| Formula | Symmetry | System | Theory | Remark | Result |
|---|---|---|---|---|---|
| Ge3Si5 | I-42m | As substituting for Ge (site 1 of 2), 1 in 24 | HSE06 | doubtful: it includes the strain energy of another functional's geometry | ΔE_sub 0.55 eV |
| Y₂IrNiAl | Imm2, No. 44 | substitutional palladium on the iridium site, 25% Pd substitution | r2SCAN | - | a-axis length 4.160 Å; lattice constant b 8.484 Å; length of lattice vector c 5.537 Å; mean dopant-site bond length (CN = 10) 2.872 Å; volumetric strain based on volume per atom 0.498 % |